Q: What does RPBE on r2SCAN+rVV10 geometries give for a shorted capacitor of polar (Pca21) HfO2 (001) between Ti-ended TiN(111) electrodes (8 cation planes thick, rock-salt TiN strained to fit the film, abrupt single-domain model, polarization counted from cubic fluorite, with 1/2 O removed for each outermost cation at its top interface, polarized away from the top interface) (remark: not checked against measurements; includes any change in the interface's reconstruction)?
A: The energy change from the stoichiometric interface (relative to O2 at 0 K, uncorrected) is 4.83 eV per O removed.